Simulation summary

With r2SCAN, we obtain for Ag3 Pt1 Ti8 (space group P4/mmm) a ħω_p (intraband, unscreened) of 3.43 eV, a minimum Drude plasma frequency over polarization directions of 2.78 eV, a lowest-energy plasmon of 11.17 eV, a localized surface plasmon resonance quality factor −ε1/ε2 at 633 nm of 0.05, a solar absorptance αs (opaque) of 40 % and a visible transmittance T_vis at a film thickness of 10 nm of 16 %.

With r2SCAN, we obtain for BaPd2Zn2 (space group I4/mmm) a ħω_p (intraband, unscreened) of 4.10 eV, a minimum Drude plasma frequency over polarization directions of 3.12 eV, a lowest-energy plasmon of 20.63 eV, a localized surface plasmon resonance quality factor −ε1/ε2 at 633 nm of 0.37, a solar absorptance αs (opaque) of 36 % and a visible transmittance T_vis at a film thickness of 10 nm of 35 %.

Calculations on Ag1 O1 Zr3 (space group Cmcm) with r2SCAN yield a ħω_p (intraband, unscreened) of 2.70 eV, a minimum Drude plasma frequency over polarization directions of 1.84 eV, a lowest-energy plasmon of 14.18 eV, a solar absorptance αs (opaque) of 44 %, a visible transmittance T_vis at a film thickness of 10 nm of 20 % and a hyperbolic bandwidth of 0.00 eV.

Calculations on CaAu2InAl (space group P4/nmm) with r2SCAN yield a ħω_p (intraband, unscreened) of 5.47 eV, a minimum Drude plasma frequency over polarization directions of 3.66 eV, a lowest-energy plasmon of 10.65 eV, a localized surface plasmon resonance quality factor −ε1/ε2 at 633 nm of 0.79, a solar absorptance αs (opaque) of 27 % and a visible transmittance T_vis at a film thickness of 10 nm of 28 %.

Calculations on Ti2CoB2 (space group Cmmm) with r2SCAN yield a ħω_p (intraband, unscreened) of 3.80 eV, a minimum Drude plasma frequency over polarization directions of 2.71 eV, a lowest-energy plasmon of 21.01 eV, a solar absorptance αs (opaque) of 47 %, a visible transmittance T_vis at a film thickness of 10 nm of 21 % and a hyperbolic bandwidth of 0.00 eV.

Calculations on SmCo2Si2 (space group I4/mmm) with r2SCAN yield a ħω_p (intraband, unscreened) of 4.07 eV, a minimum Drude plasma frequency over polarization directions of 3.40 eV, a lowest-energy plasmon of 16.88 eV, a localized surface plasmon resonance quality factor −ε1/ε2 at 633 nm of 0.10, a solar absorptance αs (opaque) of 47 % and a visible transmittance T_vis at a film thickness of 10 nm of 39 %.

Calculations on Sr3Mg2Bi4 (space group C2/m) with r2SCAN+rVV10 yield a ħω_p (intraband, unscreened) of 2.32 eV, a minimum Drude plasma frequency over polarization directions of 0.94 eV, a lowest-energy plasmon of 10.65 eV, a solar absorptance αs (opaque) of 60 %, a visible transmittance T_vis at a film thickness of 10 nm of 43 % and a hyperbolic bandwidth of 0.08 eV.

With r2SCAN, we obtain for Au1 Fe1 N1 Ni2 (space group P4/mmm) a ħω_p (intraband, unscreened) of 3.18 eV, a minimum Drude plasma frequency over polarization directions of 2.55 eV, a lowest-energy plasmon of 14.87 eV, a solar absorptance αs (opaque) of 47 %, a visible transmittance T_vis at a film thickness of 10 nm of 30 % and a hyperbolic bandwidth of 0.00 eV.

With r2SCAN, we obtain for Co1 Ga5 Li1 (space group P4/mmm) a ħω_p (intraband, unscreened) of 5.66 eV, a minimum Drude plasma frequency over polarization directions of 5.60 eV, a lowest-energy plasmon of 14.56 eV, a localized surface plasmon resonance quality factor −ε1/ε2 at 633 nm of 0.19, a solar absorptance αs (opaque) of 35 % and a visible transmittance T_vis at a film thickness of 10 nm of 16 %.

Calculations on WB2 (space group R-3m) with r2SCAN yield a ħω_p (intraband, unscreened) of 6.80 eV, a minimum Drude plasma frequency over polarization directions of 6.14 eV, a localized surface plasmon resonance quality factor −ε1/ε2 at 633 nm of 0.19, a solar absorptance αs (opaque) of 39 %, a visible transmittance T_vis at a film thickness of 10 nm of 33 % and a hyperbolic bandwidth of 0.00 eV.

With r2SCAN, we obtain for Bi1 In8 Mg2 (space group P4/mmm) a ħω_p (intraband, unscreened) of 6.72 eV, a minimum Drude plasma frequency over polarization directions of 6.63 eV, a lowest-energy plasmon of 11.22 eV, a localized surface plasmon resonance quality factor −ε1/ε2 at 633 nm of 1.7, a solar absorptance αs (opaque) of 14 % and a visible transmittance T_vis at a film thickness of 10 nm of 14 %.

Calculations on Au1 Mg6 Pt5 (space group Cmmm) with r2SCAN yield a ħω_p (intraband, unscreened) of 6.98 eV, a minimum Drude plasma frequency over polarization directions of 6.36 eV, a lowest-energy plasmon of 15.90 eV, a localized surface plasmon resonance quality factor −ε1/ε2 at 633 nm of 0.50, a solar absorptance αs (opaque) of 29 % and a visible transmittance T_vis at a film thickness of 10 nm of 26 %.

With r2SCAN, we obtain for Hf2 Ir1 Ta3 (space group P6_3/mmc) a ħω_p (intraband, unscreened) of 3.41 eV, a lowest-energy plasmon of 20.07 eV, a localized surface plasmon resonance quality factor −ε1/ε2 at 633 nm of 0.04, a solar absorptance αs (opaque) of 40 %, a visible transmittance T_vis at a film thickness of 10 nm of 17 % and a hyperbolic bandwidth of 0.00 eV.

With r2SCAN, we obtain for C2 Ge1 Nb3 (space group P6_3/mmc) a ħω_p (intraband, unscreened) of 4.50 eV, a minimum Drude plasma frequency over polarization directions of 4.04 eV, a lowest-energy plasmon of 22.00 eV, a localized surface plasmon resonance quality factor −ε1/ε2 at 633 nm of 0.13, a solar absorptance αs (opaque) of 36 % and a visible transmittance T_vis at a film thickness of 10 nm of 21 %.

Calculations on In1 Pt12 Sn3 (space group P4/mmm) with r2SCAN yield a ħω_p (intraband, unscreened) of 2.26 eV, a minimum Drude plasma frequency over polarization directions of 2.05 eV, a lowest-energy plasmon of 19.83 eV, a solar absorptance αs (opaque) of 40 %, a visible transmittance T_vis at a film thickness of 10 nm of 10 % and a hyperbolic bandwidth of 0.00 eV.

With r2SCAN, we obtain for Ga2 Mg3 Zn2 (space group Immm) a ħω_p (intraband, unscreened) of 7.16 eV, a minimum Drude plasma frequency over polarization directions of 5.11 eV, a lowest-energy plasmon of 12.70 eV, a localized surface plasmon resonance quality factor −ε1/ε2 at 633 nm of 0.05, a solar absorptance αs (opaque) of 26 % and a visible transmittance T_vis at a film thickness of 10 nm of 8 %.

Calculations on Sc5HfAu6 (space group Immm) with r2SCAN yield a ħω_p (intraband, unscreened) of 4.29 eV, a minimum Drude plasma frequency over polarization directions of 3.46 eV, a lowest-energy plasmon of 12.16 eV, a localized surface plasmon resonance quality factor −ε1/ε2 at 633 nm of 0.27, a solar absorptance αs (opaque) of 44 % and a visible transmittance T_vis at a film thickness of 10 nm of 53 %.

With r2SCAN, we obtain for Ru1 Ti3 Zr2 (space group R-3m) a ħω_p (intraband, unscreened) of 2.85 eV, a minimum Drude plasma frequency over polarization directions of 2.67 eV, a lowest-energy plasmon of 10.53 eV, a solar absorptance αs (opaque) of 39 %, a visible transmittance T_vis at a film thickness of 10 nm of 14 % and a hyperbolic bandwidth of 0.00 eV.

Calculations on B2 Co1 La1 Ru1 (space group I-4m2) with r2SCAN yield a ħω_p (intraband, unscreened) of 2.80 eV, a minimum Drude plasma frequency over polarization directions of 2.69 eV, a lowest-energy plasmon of 13.44 eV, a solar absorptance αs (opaque) of 53 %, a visible transmittance T_vis at a film thickness of 10 nm of 28 % and a hyperbolic bandwidth of 0.00 eV.

With r2SCAN, we obtain for Ba2 Si7 Sr3 (space group P-62m) a ħω_p (intraband, unscreened) of 2.28 eV, a minimum Drude plasma frequency over polarization directions of 0.80 eV, a lowest-energy plasmon of 11.99 eV, a solar absorptance αs (opaque) of 59 %, a visible transmittance T_vis at a film thickness of 10 nm of 35 % and a hyperbolic bandwidth of 0.21 eV.

Calculations on La5RuIn2 (space group Pbam) with r2SCAN yield a ħω_p (intraband, unscreened) of 2.10 eV, a minimum Drude plasma frequency over polarization directions of 2.02 eV, a lowest-energy plasmon of 11.36 eV, a localized surface plasmon resonance quality factor −ε1/ε2 at 633 nm of 0.01, a solar absorptance αs (opaque) of 44 % and a visible transmittance T_vis at a film thickness of 10 nm of 24 %.

With r2SCAN, we obtain for Ba1 Rh2 Zn5 (space group Immm) a ħω_p (intraband, unscreened) of 4.34 eV, a minimum Drude plasma frequency over polarization directions of 3.41 eV, a lowest-energy plasmon of 10.92 eV, a localized surface plasmon resonance quality factor −ε1/ε2 at 633 nm of 0.67, a solar absorptance αs (opaque) of 37 % and a visible transmittance T_vis at a film thickness of 10 nm of 34 %.

Calculations on Al1 Rh1 Zn2 (space group I4/mmm) with r2SCAN yield a ħω_p (intraband, unscreened) of 5.97 eV, a minimum Drude plasma frequency over polarization directions of 4.45 eV, a lowest-energy plasmon of 15.94 eV, a solar absorptance αs (opaque) of 46 %, a visible transmittance T_vis at a film thickness of 10 nm of 32 % and a hyperbolic bandwidth of 0.00 eV.

Calculations on SrAuGa (space group Imm2) with r2SCAN yield a ħω_p (intraband, unscreened) of 3.71 eV, a minimum Drude plasma frequency over polarization directions of 2.19 eV, a lowest-energy plasmon of 11.36 eV, a localized surface plasmon resonance quality factor −ε1/ε2 at 633 nm of 0.07, a solar absorptance αs (opaque) of 43 % and a visible transmittance T_vis at a film thickness of 10 nm of 24 %.